HfPt<sub>7</sub> (space group #139) by r2SCAN+SOC (remark: doubtful: it includes the strain energy of another functional's geometry) → formation energy -0.57 eV per atom
Pd<sub>2</sub>Ge (space group #157), Pt<sub>Ge</sub> center (site 2 of 2), 1 of 9 replaced by r2SCAN (remark: doubtful) → substitution energy 1.80 eV
La2Ir2Cu (space group C2/m), neutral Cu vacancy, 30-atom cell by HSE06 → density of states within about 0.4 eV of the Fermi level 0.450 states/eV per atom
Pt<sub>5</sub>S<sub>4</sub>Se<sub>6</sub> (space group #156), neutral Li<sub>i</sub> center, supercell size: 60 atoms by r2SCAN+rVV10 → calculated gap between filled and empty levels 0.000 eV
YAgS2 (space group P3m1) by r2SCAN → formation energy -1.59 eV per atom
diplatinum silicide (space group #139), Mg<sub>Si</sub> center, 1 of 8 replaced by mBEEF (remark: doubtful) → density of states within about 0.4 eV of the Fermi level 0.305 states/eV per atom
Cs<sub>3</sub>VO<sub>2</sub>S<sub>2</sub> (space group #44) by r2SCAN (remark: doubtful: it relaxed to a cell whose proportions differ from the given one's by over 8%) → lowest optical phonon at the zone centre (negative if imaginary) -64.15 cm⁻¹
Sb<sub>10</sub>Se<sub>3</sub> (space group #166), neutral V<sub>Sb</sub> center (site 3 of 5), supercell of 52 atoms, under antimony-rich conditions by HSE06+D3(BJ) (remark: doubtful: it includes the strain energy of another functional's geometry) → formation energy 2.49 eV